Calculated properties

ferric arsenate (FeAsO₄) in Pbcn, no. 60 by r2SCAN+U → shear modulus μ 107 GPa, Young modulus 271 GPa
Ge1 Li1 in I4₁/amd, no. 141 by DFT (r2SCAN) → enthalpy of formation -0.26 eV per atom